DFT (r2SCAN) run on Al3P2As (space group Imm2, #44), (001)-plane biaxial strain: -1.6% finished: energy difference ΔE with respect to the unstrained lattice = 4.699 meV/atom, average in-plane normal stress (+ tensile, − compressive) = -2.245 GPa
rVV10 run on skippenite (Bi2Se2Te) (space group R-3m, #166), (0001) biaxial strain, ε_∥ = +1.5%, ε_⊥ = 0 finished: energy difference ΔE with respect to the unstrained lattice = 4.279 meV/atom, average in-plane normal stress (+ tensile, − compressive) = 1.388 GPa
DFT (PBEsol) run on Zn2Sn2As3Sb (space group C2), -2.4% biaxial strain in the (001) plane finished: energy difference ΔE with respect to the unstrained lattice = 9.567 meV/atom, average in-plane normal stress (+ tensile, − compressive) = -2.467 GPa
mBEEF run on rutile-type SiO2, -3% strain applied along the [100] axis finished: energy difference ΔE with respect to the unstrained lattice = 8.254 meV/atom, stress along the uniaxial loading direction (positive for tension) = -10.98 GPa
DFT (PBEsol) run on rock salt SrO, (110)-plane biaxial strain: -1.2% finished: energy difference ΔE with respect to the unstrained lattice = 3.150 meV/atom, average in-plane normal stress (+ tensile, − compressive) = -2.371 GPa
DFT (PBEsol) run on LaCuS2 (space group P3m1, #156), +2.25% shear deformation between [0001] and [1-100] finished: energy difference ΔE with respect to the unstrained lattice = 0.740 meV/atom, shear stress τ = 0.491 GPa
vdW-DF3-opt2 run on In2Al2SbAs3 (space group P-4m2), +1.5% uniaxial strain along [001] finished: energy difference ΔE with respect to the unstrained lattice = 0.941 meV/atom, stress along the uniaxial loading direction (positive for tension) = 0.764 GPa
B1WC run on ScInSe2 (space group P6_3/mmc, #194), (0001)-plane biaxial strain: -2% finished: energy difference ΔE with respect to the unstrained lattice = 6.477 meV/atom, average in-plane normal stress (+ tensile, − compressive) = -2.018 GPa
DFT (r2SCAN) run on zinc blende GaN, (110)-plane biaxial strain: -1.2% finished: energy difference ΔE with respect to the unstrained lattice = 4.419 meV/atom, average in-plane normal stress (+ tensile, − compressive) = -5.244 GPa
DFT (r2SCAN) run on BeZn4SeTe4 (space group Imm2, #44), (001)-plane biaxial strain: -1.5% finished: energy difference ΔE with respect to the unstrained lattice = 2.906 meV/atom, average in-plane normal stress (+ tensile, − compressive) = -1.214 GPa
SevenNet-0+D3(BJ) (machine-learned potential) run on Sr4Sb2O (space group I4mm, #107), -2% strain applied along the [001] axis (remark: doubtful) finished: energy difference ΔE with respect to the unstrained lattice = 2.290 meV/atom, stress along the uniaxial loading direction (positive for tension) = -1.245 GPa
PET-OMat-S (machine-learned potential) run on CaCuO2 (space group P4/mmm, #123), (110)-plane biaxial strain: -1.6% finished: energy difference ΔE with respect to the unstrained lattice = 5.241 meV/atom, average in-plane normal stress (+ tensile, − compressive) = -4.470 GPa
PET-OMat-S (machine-learned potential) run on InGa3N3As (space group Cm, #8), (010)-plane biaxial strain: +3% finished: energy difference ΔE with respect to the unstrained lattice = 16.21 meV/atom, average in-plane normal stress (+ tensile, − compressive) = 5.591 GPa
DFT (r2SCAN) run on NbCoSi (space group F-43m, #216), +3% strain applied along the [111] axis finished: energy difference ΔE with respect to the unstrained lattice = 11.14 meV/atom, stress along the uniaxial loading direction (positive for tension) = 8.213 GPa
r2SCAN+D3(BJ) run on ZrP2O6F2 (space group P-3m1, #164), (0001)-plane biaxial strain: +2% finished: energy difference ΔE with respect to the unstrained lattice = 6.351 meV/atom, average in-plane normal stress (+ tensile, − compressive) = 3.807 GPa
SevenNet-0 (machine-learned potential) run on In3Al2P3Sb2 (space group R3m, #160), +1.5% shear deformation between [11-20] and [0001] finished: energy difference ΔE with respect to the unstrained lattice = 0.294 meV/atom, shear stress τ = 0.218 GPa
DFT (PBEsol) run on Cd2Hg2ZnSe5 (space group R3m, #160), (10-10)-plane biaxial strain: +1.2% finished: energy difference ΔE with respect to the unstrained lattice = 1.734 meV/atom, average in-plane normal stress (+ tensile, − compressive) = 0.866 GPa
rev-vdW-DF2 run on Na2CaHfTe4 (space group P2/m, #10), (001) biaxial strain, ε_∥ = -2.4%, ε_⊥ = 0 finished: energy difference ΔE with respect to the unstrained lattice = 9.524 meV/atom, average in-plane normal stress (+ tensile, − compressive) = -2.174 GPa
DFT (PBEsol) run on Cd3Zn3S2Te4 (space group Cm, #8), (001) biaxial strain, ε_∥ = +1.5%, ε_⊥ = 0 finished: energy difference ΔE with respect to the unstrained lattice = 4.277 meV/atom, average in-plane normal stress (+ tensile, − compressive) = 1.595 GPa
optB88-vdW run on pyrite-type MgO2, (001)-plane biaxial strain: -3% finished: energy difference ΔE with respect to the unstrained lattice = 17.51 meV/atom, average in-plane normal stress (+ tensile, − compressive) = -9.802 GPa
DFT (r2SCAN) run on wurtz-stannite Ag2CdSiS4, (010)-plane biaxial strain: +2.4% finished: energy difference ΔE with respect to the unstrained lattice = 5.854 meV/atom, average in-plane normal stress (+ tensile, − compressive) = 1.794 GPa
GFN1-xTB (tight binding) run on 3R-WS2, +0.5% strain applied along the [11-20] axis (remark: doubtful: it relaxed to a cell whose proportions differ from the given one's by over 8%) finished: energy difference ΔE with respect to the unstrained lattice = 0.260 meV/atom, stress along the uniaxial loading direction (positive for tension) = 0.958 GPa
PET-OMAD-S (machine-learned potential) run on NbRh5 (space group Cmmm), -1.2% biaxial strain in the (001) plane finished: energy difference ΔE with respect to the unstrained lattice = 5.676 meV/atom, average in-plane normal stress (+ tensile, − compressive) = -5.515 GPa
DFT (r2SCAN) run on 2H-SiC (space group P63mc), +3% shear strain between [1-100] and [0001] finished: energy difference ΔE with respect to the unstrained lattice = 4.804 meV/atom, shear stress τ = 4.966 GPa